compound	symmetry	functional	net magnetization [μB/atom]
InNi₄Zr	F4̄3m	r²SCAN	0.0
CdNaCl₃	R3̄m	HSE06+D3	0.0
SnCs₂Br₂Cl₄	I4/mmm	r2SCAN+rVV10	0.0
Pt5Si2	I4/m	r²SCAN	0.0
ordered Cs₀.₅Rb₀.₅Te	P6̄m2	r²SCAN	0.0
Co₂Cs₂O₅	P321	r2SCAN+U	0.0
Hf3W3In2	P4/mmm	r²SCAN	0.0
IrRa₂O₅	P4/mmm	r²SCAN	0.0
BiTlF₆	Fm3̄m	HSE06	0.0
Ag₂Lu₂CaS₅	Cm	r²SCAN	0.0
NiKO₂	Pna2₁	r2SCAN+U	0.0
NiLaF₇	P2₁	r²SCAN	0.0
CoNiLiO₄	Imma	r2SCAN+U	0.0
MoGa₃O₆	P2₁/m	r2SCAN+U	0.0
Th₃SbO₆	R3m	r2SCAN+rVV10	0.0
Hf₂PtO₆	P4₂/mnm	r²SCAN	0.0
Co₄EuSrP₄	P4/mmm	r²SCAN	0.0
LiLuTe2	P-3m1	HSE06	0.0
Sr2Hf2Te5Se	Pmc21	r2SCAN+rVV10	0.0
MgNiP2S6	C2/m	r2SCAN+rVV10	0.0
CdBaO₂	P4/mmm	r²SCAN	0.0
rubidium copper trichloride (RbCuCl₃)	C2/c	r²SCAN	0.0
Cu2GaI5	C2	HSE06+D3	0.0
Mo₂P₂O₇	C2/m	r2SCAN+U	0.0
Ni₉Y₂La	R3̄m	r²SCAN	0.1
RhIrB	Pnma	r²SCAN	0.1
Ni₃LiB₂	Imma	r²SCAN	0.0
TlCsO	C2/m	r2SCAN+rVV10	0.0
BaZnC₂O₆	I4̄2d	r2SCANh	0.0
AlPd₁₀Fe	P3m1	r²SCAN	0.5
Rb2NaGaBi2	Ibam	PBE	0.0
HfMnO₃	Pnma	r2SCAN+U	0.0